Simulation summary

LAK on r2SCAN geometries run on a-InGaZnO4 cooled at a rate of 270 × 10¹² K/s, O atom (bonded to 1 In, 2 Ga and 1 Zn; to 1 In, 1 Ga and 1 Zn without the defect; 3.25 Å from the defect) at interstitial H (charge -1; as a hydroxyl; nearest metals Ga at 2.5 Å, In at 2.7 Å, Zn at 3.0 Å, In at 3.4 Å and In at 3.5 Å) (remark: such values missed their lab check; a learned potential made the glass; it may ionize in a larger cell; metals trap two of the electrons, and in HSE06 such forms are almost never as stable as charge +1) finished: NQCC C_Q for ¹⁷O = 4.41 MHz
LDA on r2SCAN+rVV10 geometries run on t-HfO2(100) (space group P42/nmc) between Ti-terminated TiN(111) electrodes in short circuit, 8 cation planes thick, clamped to the polar phase's lattice, pseudocubic indices, fourfold axis in the plane along the polar phase's long axis, rock-salt TiN strained to fit the film, abrupt single-domain model (remark: the same calculation in HSE06 missed its lab check) finished: average electron Schottky barrier of the top and bottom interfaces = 0.60 eV, valence band offset to the electrode Fermi level, averaged over both interfaces = 3.83 eV
ωB97M-V/SMD//B3LYP-D4 run on aqueous Hf(OH)3-OHf(OH)3 + NH3 reaction (Hf–O cleavage, HfO2 cluster model), microsolvated by 3 extra waters, 1 mol/L etchant, metal binds the entering ligand first (remark: this method missed its lab check; the change with temperature is unreliable; the metal has fewer neighbors than in many solids, so may react far more easily than its film; the metal may hold too few waters; ωB97M-V's barriers on metals are below measured ones; forms with a further bridge, which can be much lower, were left out) finished: ΔG‡(80 °C, largest rise from reactants or any earlier minimum) = 69.0 kJ mol⁻¹, log₁₀(k_TST/s⁻¹) per bond (80 °C, [etchant] = 1 M) = 2.7
r2SCAN on HSE06 geometries run on β-Ga2O3 (C2/m), Al on Ga's site next to a vacancy of Ga, charge -1, spin 1, on the Ga site with 4 O at a mean 1.84 Å and the Ga site with 4 O at a mean 1.84 Å, about C2h symmetry finished: total net spin on aluminum atoms = 0.00 electrons, total net spin on gallium atoms = -0.04 electrons, total net spin on oxygen atoms = 2.04 electrons
RPBE on rescaled rev-vdW-DF2 geometries run on F_Si in C54-TiSi2(131) (Si/Ti termination, site depth 4.6 Å), a < b < c setting (remark: the same calculation in rev-vdW-DF2 missed its lab check on pure metals) finished: reaction energy for substituting F for Si, consuming HF(g) and yielding ½ H2(g) and Si(s) = 2.24 eV
LAK on r2SCAN geometries run on amorphous In-Zn oxide (In:Zn = 1:3), O atom (bonded to 2 In and 2 Zn; 2.19 Å from the defect) at interstitial H (charge +1; as a hydroxyl; nearest metals Zn at 2.4 Å, Zn at 2.4 Å, Zn at 2.4 Å, In at 2.5 Å and In at 2.7 Å) (remark: such values missed their lab check; a learned potential made the glass; the sign means little, as η is near 1) finished: NQCC C_Q for ¹⁷O = 0.96 MHz
TASK run on half-Heusler PtMgSb (remark: not checked against measurements) finished: product of bulk resistivity and electron mean free path, ρ₀λ, for constant mean free path = 11.6 ×10⁻¹⁶ Ω m²
scalar-relativistic r2SCAN run on O–P pair (neutral atoms, isolated), lowest electronic state found, classical scattering, repulsive part of the potential, vs. center-of-mass energy (remark: not checked against measurements) finished: momentum transfer cross-section σmt at a collision energy of 100 eV = 2.01 Å², momentum transfer cross-section σmt at a collision energy of 300 eV = 1.13 Å², momentum transfer cross-section σmt at a collision energy of 1000 eV = 0.463 Å², momentum transfer cross-section σmt at a collision energy of 3000 eV = 0.183 Å²
r²SCAN run on non-crystalline In–Ga–Zn oxide with [In]:[Ga]:[Zn] = 3:1:2, In atom (bonded to 5 O and 1 H; to 6 O without the defect; 2.08 Å from the defect) at an O vacancy holding one H (charge -1; as H on metal; the missing O was bonded to 3 In and 1 Zn; nearest metals In at 1.7 Å, In at 2.1 Å, In at 2.5 Å, In at 2.7 Å and Zn at 3.7 Å) (remark: such values missed their lab check, which had only other elements; a learned potential made the glass; it may ionize in a larger cell; metals trap two of the electrons, and in HSE06 such forms are almost never as stable as charge +1) finished: indium-115 quadrupolar coupling C_Q = -174 MHz, electric-field-gradient (EFG) asymmetry η = 0.89
PBE0-D3(BJ)//ωB97X-D3(BJ) run on gas-phase dissociative electron attachment e⁻ + CoCl2(OMe2) → CoCl(OMe2)⁻ (as loosely held pieces) + Cl (remark: not checked against measurements) finished: thermochemical threshold at 0 K = 3.40 eV
ωB97M-V/SMD//B3LYP-D4 run on Si(OH)3-NHSi(OH)3 + H3O⁺ acid hydrolysis reaction in water (Si–N cleavage, silicon nitride cluster model), with 3 extra explicit water molecules and 1 M etchant, via an associative route (remark: this method missed its lab check; ωB97M-V's Si-N barriers are far below those from measured etch rates) finished: ΔG‡(25 °C, largest rise from reactants or any earlier minimum) = 38.4 kJ mol⁻¹, log₁₀(k_TST/s⁻¹) per bond (25 °C, [etchant] = 1 M) = 6.1, Eyring log(k2/M⁻¹ s⁻¹) per bond at 25 °C and infinite dilution = 6.1
ωB97M-V//ωB97X-D3(BJ) run on cleavage of the CFBr–I bond in gas-phase CFBrI (remark: not checked against measurements) finished: dissociation energy at 0 K = 1.17 eV
scalar-relativistic r2SCAN run on Pd–Sb pair (neutral atoms, isolated), lowest state found, head-on (180° c.m. scattering), c.m. energies (remark: not checked against measurements) finished: apsis of the collision at 1 eV = 1.934 Å, apsis of the collision at 3 eV = 1.851 Å, apsis of the collision at 10 eV = 1.686 Å, apsis of the collision at 30 eV = 1.479 Å, apsis of the collision at 100 eV = 1.222 Å, apsis of the collision at 300 eV = 0.970 Å
CCSD(T)//ωB97X-D3(BJ) run on gaseous TiF, name: titanium monofluoride (remark: not checked against measurements) finished: adiabatic ionization energy = 6.93 eV, electron affinity (vertical) = 1.06 eV, adiabatic electron affinity EA_ad = 1.08 eV, E(neutral) − E(anion) at the anion's equilibrium geometry = 1.11 eV
r2SCAN + T-matrix and Boltzmann transport run on monoclinic hafnium(IV) oxide (P2_1/c), vanadium-for-Hf substitution, charge state +1, free-carrier scattering neglected, defect concentration 1 × 10²⁰ cm⁻³, directionally averaged (remark: this method missed its lab check on dopants that give free carriers; the defect's scattering is probably a little low; the host's anharmonic force constants fit less well than usual) finished: lattice thermal conductivity reduction at 300 K = 17 %, increase in inverse thermal conductivity at 300 K = 16 m K/kW
r²SCAN run on near-interface Si dangling bond with three Si back-bonds at HfSiO4/Si(001), d = 0.7 Å into Si, interface 1: upper Si(001)/HfSiO4 (remark: one site in one model; one charge is only metastable; the same calculation in HSE06 failed its lab check) finished: +1/0 CTL with respect to the VBM of Si = -0.16 eV